Simulation summary

Within r2SCAN ΔSCF on r2SCAN+rVV10 geometries, a C atom (in C5H8InO3; bonded to O and 2 C; one of 2 alike) of the adsorbed product of the step O-In(acac)2* + H2O → O-In(OH)(acac)* + Hacac (earlier: In(acac)3 binds at O-H and loses acac as Hacac) on a-InGaZnO4 with OH coverage of 6.9 nm⁻² (surface concentration Γ = 0.86 nm⁻²) (remark: its lab check passed, but had no case like this; one small patch, and a learned potential made the glass; the surface is metastable, as it has a lower form; the product may have lower forms) is found to have a core-level C 1s binding energy (from the vacuum level of the adsorbate-free surface, calibrated to one measured line) of 291.74 eV.
Pca2₁ HfO2 with 3.12% Mg on cation sites, compensated by vacancies on 1.56% of O sites (0 GPa, Hf31MgO63 quasirandom supercell, single configuration) was studied in HSE06 (remark: not checked against measurements), where its Hill bulk modulus equals 211 GPa and its Hill shear modulus equals 111 GPa.
Within a mean-field microkinetic model on optB88-vdW//rev-vdW-DF2 (worse than guessing on published processes), thermal ALD of TiSi2 on Si-terminated C54-TiSi2(111) from Ti(CH3)2Cp2, then Si3H8 (doses: 10 Pa for 2 s then 100 Pa for 10 s, with 5 s purges) (remark: this model missed its lab check; the model has no sink for the precursor's carbon, so any that stays limits growth; saturation is unsure, as dense layers rebuild the surface; no growth of TiSi2, with solid SiC favoured; that may be false, as this functional puts deposition too far uphill) is found to have a net Si growth per cycle (100 °C) of 0.00 atoms/nm², a net Ti growth per cycle (100 °C) of 0.00 atoms/nm², a net Si growth per cycle (200 °C) of 0.00 atoms/nm², a net Ti growth per cycle (200 °C) of 0.00 atoms/nm², a net Si growth per cycle (300 °C) of 0.00 atoms/nm² and a net Ti growth per cycle (300 °C) of 0.00 atoms/nm².
ruthenium monoaluminide [No. 221] (pure shear stress on the (110) plane in the [1-11] direction) was studied in r2SCAN, where its strain normal to the plane (at 1.4% shear strain) equals 0.0 %, its strain normal to the plane (at 3.5% shear strain) equals 0.1 %, its strain normal to the plane (at 7% shear strain) equals 0.3 %, its strain normal to the plane (at 10.5% shear strain) equals 0.7 %, its strain normal to the plane (at 14% shear strain) equals 1.3 % and its strain normal to the plane (at 17.5% shear strain) equals 2.0 %.
Within HISS, an O vacancy near the o-Hf0.5Zr0.5O2(100)/a-SiO2 interface (5.9 Å into the orthorhombic Hf0.5Zr0.5O2 layer from interface 1, coordinated by 1 Hf plus 2 Zr) (remark: one site in one model; shallow levels aren't counted) is found to have a stable charge with the Fermi level at the VBM of orthorhombic Hf0.5Zr0.5O2 of 2 e and a stable charge with the Fermi level at the CBM of orthorhombic Hf0.5Zr0.5O2 of -2 e.
Within harmonic transition-state theory on rev-vdW-DF2, the decomposition of surface-bound BH2OH to surface-bound BHOH and hydrogen adatom on Mo(110) (remark: this method missed its lab check on barriers) is found to have a log10 of the forward rate constant in s⁻¹ (200 °C) of 10.6, a log10 of the forward rate constant in s⁻¹ (300 °C) of 11.1, a log10 of the forward rate constant in s⁻¹ (400 °C) of 11.4, a log10 of the backward rate constant in s⁻¹ (300 °C, per site at unit coverages) of 8.8 and a log10 of the reaction probability per collision from the gas (300 °C) of 0.0.
Within PW6B95-D3(BJ)//ωB97X-D3(BJ), an intermediate in the gas-phase ligand-exchange reaction In(CH3)3 + BH3 → InH(CH3)2 + BH2CH3 (singlet, with both the reactant and the product bonds) (remark: not checked against measurements) is found to have an enthalpy at 298 K relative to the separated reactants of -124.3 kJ/mol.
Within r2SCAN+rVV10, the etch step *ReCl3 + *Cl → ReCl4(g) (the Re is an adatom, and takes Cl from the terrace) on Re(0001) at a terrace loading of 5.7 Cl/nm² (surface unit cell of 1.05 nm²) is found to have a Bader charge of the reacting Cl atom at the transition state of -0.52 e.
HfCl4 adsorbed on a full inhibitor layer of 2,2,6,6-tetramethyl-3,5-heptanedione (enol) (bound by Hthd → C11H19O2* + ½ H2; 1.3 per nm²), less one molecule per cell, on bare Cu(111) (1.48 nm² cell) was studied in transition-state theory on optB88-vdW//r2SCAN+rVV10 (remark: not checked against measurements; with estimated vibrations), where its Arrhenius activation energy of molecular desorption (250 °C) equals 1.12 eV, its log10 of the rate constant of molecular desorption in s⁻¹ (150 °C) equals 3.5, its log10 of the rate constant of molecular desorption in s⁻¹ (250 °C) equals 6.1 and its log10 of the rate constant of molecular desorption in s⁻¹ (350 °C) equals 7.8.
gaseous W(CO)(PH3)⁺ (sextet, cation of: carbonyl(phosphine)tungsten) was studied in ωB97X-D3(BJ), where its zero-point energy equals 0.948 eV, its lowest harmonic wavenumber equals 44 cm-1 and its highest harmonic wavenumber equals 2540 cm-1.
Within RPBE, a single Cu adatom on Rh(111) with a quarter monolayer of C (remark: not checked against measurements; the added element's arrangement is assumed) is found to have a hopping diffusion barrier in the easiest direction of 0.334 eV.
Randomly placed Ir vacancies in IrAl [Pm-3m] (11.8 per 100 lattice sites, or 24% of the Ir sites) was studied in PBEsol, where its shortest distance from Ir to the nearest Ir equals 2.86 Å, its shortest distance from Ir to the nearest Al equals 2.44 Å and its shortest distance from Al to the nearest Al equals 2.64 Å.
Within PBE0-D3(BJ)//ωB97X-D3(BJ), the gas-phase dissociative ionization e⁻ + ZrCl3(NEt2) → ZrCl3⁺ + NEt2 + 2 e⁻ (remark: not checked against measurements) is found to have a thermochemical threshold energy at 0 K of 11.59 eV.
An Y_{B} center in c-boron nitride (at chemical potentials of 0 eV (Y) and 0 eV (B) with respect to the elemental reference phases) was studied in r2SCAN with HSE06 band edges + a polaron self-interaction correction (remark: not converged with the cell's size; not checked against measurements), where its formation energy with Fermi level at valence band top (charge +1) equals 9.22 eV.
Within transition-state theory on optB88-vdW//r2SCAN+rVV10 (no better than guessing on published processes), the initial uptake of tricarbonyl(cycloheptatriene)molybdenum with no inhibitor on bare Mo(110) surface versus a methylated amorphous SiO2 surface used to model SiOCH, with 2.8 Si-CH3 and 1.4 OH per nm² (under 10 Pa of precursor) (remark: r2SCAN+rVV10 missed its lab check on sticking probabilities; first steps on ideal surfaces, not a film's selectivity; one patch of a glass that a learned potential made; the limits are for a further step that takes 1 s or no time; the slab may have a lower form; this approach missed its lab check on selectivity; uptake on Mo(110) may be too high; uptake on SiOCH may be too low) is found to have a lower limit of log10 of the uptake rate on Mo(110) over that on SiOCH (150 °C) of 5.1, a lower limit of log10 of the uptake rate on Mo(110) over that on SiOCH (250 °C) of 5.4, a lower limit of log10 of the uptake rate on Mo(110) over that on SiOCH (350 °C) of 5.6, a upper limit of log10 of the uptake rate on Mo(110) over that on SiOCH (150 °C) of 10.8, a upper limit of log10 of the uptake rate on Mo(110) over that on SiOCH (250 °C) of 12.3 and a upper limit of log10 of the uptake rate on Mo(110) over that on SiOCH (350 °C) of 12.1.
the gas-phase dissociation WF2Cl⁻ → WFCl⁻ + F was studied in ωB97M-V//ωB97X-D3(BJ) (remark: not checked against measurements; a ground state's spin is unsure), where its dissociation energy at 0 K equals 5.17 eV.